DFT results

MnS in I-4m2, #119, In replacing Mn, on 1 of 16 sublattice sites | optB86b-vdW+U | total magnetization of the cell: 4.014 Bohr magnetons | largest local spin magnetic moment μ_spin: 4.449 Bohr magnetons
ordered CdSe0.25Te0.75 in Pc, #7, neutral Cd vacancy (site 1 of 4), supercell of 32 atoms | DFT-LDA (remark: doubtful) | total magnetization of the cell: 0.003 Bohr magnetons
ilmenite-type MgGeO3 in R-3, W substituting for Ge, 1 in 8 | DFT-LDA | total magnetization of the cell: 1.999 Bohr magnetons | largest local spin magnetic moment μ_spin: 1.352 Bohr magnetons
Mg3Cd3Se4Te2 in P3m1, #156, Bi replacing Se (site 1 of 4), on 1 of 16 sublattice sites | MS-PBEl (remark: doubtful: the moment doesn't fit the electron count, so bands are partly filled on this k-mesh) | total magnetization of the cell: 0.556 Bohr magnetons | largest local spin magnetic moment μ_spin: 0.140 Bohr magnetons
ZnPVO5 in C2/c, neutral Zn vacancy, 32-atom cell | r²SCAN | total magnetization of the cell: 6 Bohr magnetons | largest local spin magnetic moment μ_spin: 1.273 Bohr magnetons
Fr3K2AgSb2 in R-3m, neutral Sb-on-Ag antisite, 32-atom cell | PBE0 | total magnetization of the cell: 2 Bohr magnetons | largest local spin magnetic moment μ_spin: 0.513 Bohr magnetons
NiAl2O4 in Imma, #74, neutral O vacancy (next to 2 Al and 2 Ni), supercell of 28 atoms | GGA-PBEsol (remark: doubtful: the cell isn't fully relaxed) | total magnetization of the cell: 6.712 Bohr magnetons | largest local spin magnetic moment μ_spin: 1.505 Bohr magnetons
Sr2CoTaO6 in Fm-3m, K substituting for Sr, 1 in 8 | AM05+U (remark: doubtful: the cells may be in different spin or electronic states, so their differences needn't come from the stated change) | total magnetization of the cell: 17 Bohr magnetons | largest local spin magnetic moment μ_spin: 3.152 Bohr magnetons
Ba2H3I in P-3m1, #164, neutral F at an interstitial site, supercell of 24 atoms | WC | total magnetization of the cell: 1 Bohr magnetons | largest local spin magnetic moment μ_spin: 0.195 Bohr magnetons
scheelite-type YVO4, Ge replacing vanadium, 12.5% Ge doping | GGA-PBEsol | total magnetization of the cell: 0.909 Bohr magnetons | largest local spin magnetic moment μ_spin: 0.093 Bohr magnetons
CaAl2O4 in P21/m, #11, Pt replacing Al (site 2 of 2), 6.25% Pt doping | EV93 | total magnetization of the cell: 0.999 Bohr magnetons | largest local spin magnetic moment μ_spin: 0.586 Bohr magnetons
AgZn2AlSe4 in I-42m, Sb substituting for Se, 1 in 16 | r2SCAN+D3(BJ)-ATM (remark: doubtful) | total magnetization of the cell: 0.334 Bohr magnetons | largest local spin magnetic moment μ_spin: 0.084 Bohr magnetons
BaCoF6 in R-3m, #166, neutral Ba vacancy, supercell of 32 atoms | r²SCAN | total magnetization of the cell: 18 Bohr magnetons | largest local spin magnetic moment μ_spin: 3.232 Bohr magnetons
Ba3Hf2MnO9 in P-3m1, #164, neutral Hf vacancy, supercell of 30 atoms | GGA-PBEsol (remark: doubtful: the moment doesn't fit the electron count, so bands are partly filled on this k-mesh) | total magnetization of the cell: 4.201 Bohr magnetons | largest local spin magnetic moment μ_spin: 2.187 Bohr magnetons
NaLaHf2O6 in Imm2, #44, Sb replacing Hf, on 1 of 8 sublattice sites | GGA-PBEsol (remark: doubtful) | total magnetization of the cell: 0.110 Bohr magnetons | largest local spin magnetic moment μ_spin: 0.022 Bohr magnetons
Na3AuO2 in P42/mnm, #136, Mn replacing Au, on 1 of 8 sublattice sites | r²SCAN | total magnetization of the cell: 4 Bohr magnetons | largest local spin magnetic moment μ_spin: 3.462 Bohr magnetons